First-principles data

formula  case  method  remark  log10 of the forward rate constant in s⁻¹ at 200 °C  log10 of the forward rate constant in s⁻¹ at 300 °C  log10 of the forward rate constant in s⁻¹ at 400 °C  log10 of the reactive sticking probability at 300 °C, assuming no blocking by the layer
the reaction MoO2Cl2* → MoO2Cl* + Cl* on Mo(110) precovered with 7.1 CH3 per nm²  1.12 nm² cell  harmonic transition-state theory on optB88-vdW//rev-vdW-DF2  the same calculation in rev-vdW-DF2 missed its lab check on clean surfaces' barriers; the layer rearranges into a higher form than its reference, and a lower one may exist; may be too fast, as any rise to the separated fragments isn't counted  9.6  10.1  10.5  0.0